[binary-encounter-Bethe (BEB) theory on G0W0 levels//ωB97X-D3(BJ)] gaseous CrO2F, name: fluorodioxochromium (remark: not checked against measurements): total electron impact ionisation cross-section at 100 eV = 7.33 Å², total electron impact ionisation cross-section at 200 eV = 6.66 Å², total electron impact ionisation cross-section at 500 eV = 4.39 Å², total electron impact ionisation cross-section at 1000 eV = 2.79 Å²
[binary-encounter-Bethe (BEB) theory on G0W0 levels//ωB97X-D3(BJ)] gaseous AlHMe2, name: hydridodimethylaluminium (DMAH) (remark: not checked against measurements): total electron impact ionisation cross-section at 100 eV = 9.68 Å², total electron impact ionisation cross-section at 200 eV = 7.34 Å², total electron impact ionisation cross-section at 500 eV = 4.15 Å², total electron impact ionisation cross-section at 1000 eV = 2.48 Å²
[binary-encounter-Bethe (BEB) theory on G0W0 levels//ωB97X-D3(BJ)] gaseous AlH2(OH), name: dihydrido(hydroxo)aluminium (remark: not checked against measurements): total electron impact ionisation cross-section at 100 eV = 5.52 Å², total electron impact ionisation cross-section at 200 eV = 4.35 Å², total electron impact ionisation cross-section at 500 eV = 2.54 Å², total electron impact ionisation cross-section at 1000 eV = 1.54 Å²
[binary-encounter-Bethe (BEB) theory on G0W0 levels//ωB97X-D3(BJ)] gaseous SiH3(NSi2H6), name: trisilylamine (TSA) (remark: not checked against measurements): total electron impact ionisation cross-section at 100 eV = 14.0 Å², total electron impact ionisation cross-section at 200 eV = 10.6 Å², total electron impact ionisation cross-section at 500 eV = 5.93 Å², total electron impact ionisation cross-section at 1000 eV = 3.53 Å²
[binary-encounter-Bethe (BEB) theory on G0W0 levels//ωB97X-D3(BJ)] gaseous BMe2(O2CH), name: (formato)dimethylborane (remark: not checked against measurements): total electron impact ionisation cross-section at 100 eV = 12.9 Å², total electron impact ionisation cross-section at 200 eV = 10.5 Å², total electron impact ionisation cross-section at 500 eV = 6.33 Å², total electron impact ionisation cross-section at 1000 eV = 3.88 Å²
[binary-encounter-Bethe (BEB) theory on G0W0 levels//ωB97X-D3(BJ)] gaseous MoO2Cl2(NMe3), name: dichlorodioxo(trimethylamine)molybdenum (remark: not checked against measurements): total electron impact ionisation cross-section at 100 eV = 24.9 Å², total electron impact ionisation cross-section at 200 eV = 20.1 Å², total electron impact ionisation cross-section at 500 eV = 11.9 Å², total electron impact ionisation cross-section at 1000 eV = 7.26 Å²
[binary-encounter-Bethe (BEB) theory on G0W0 levels//ωB97X-D3(BJ)] gaseous RhO(OH)2, name: dihydroxooxorhodium (remark: not checked against measurements): total electron impact ionisation cross-section at 100 eV = 11.0 Å², total electron impact ionisation cross-section at 200 eV = 9.43 Å², total electron impact ionisation cross-section at 500 eV = 5.93 Å², total electron impact ionisation cross-section at 1000 eV = 3.69 Å²
[binary-encounter-Bethe (BEB) theory on G0W0 levels//ωB97X-D3(BJ)] gaseous PH2(OH), name: hydroxyphosphine (remark: not checked against measurements): total electron impact ionisation cross-section at 100 eV = 6.11 Å², total electron impact ionisation cross-section at 200 eV = 4.84 Å², total electron impact ionisation cross-section at 500 eV = 2.83 Å², total electron impact ionisation cross-section at 1000 eV = 1.71 Å²
[binary-encounter-Bethe (BEB) theory on G0W0 levels//ωB97X-D3(BJ)] gaseous SbCl2(OMe), name: dichloro(methoxo)antimony (remark: not checked against measurements): total electron impact ionisation cross-section at 100 eV = 15.1 Å², total electron impact ionisation cross-section at 200 eV = 11.8 Å², total electron impact ionisation cross-section at 500 eV = 6.79 Å², total electron impact ionisation cross-section at 1000 eV = 4.08 Å²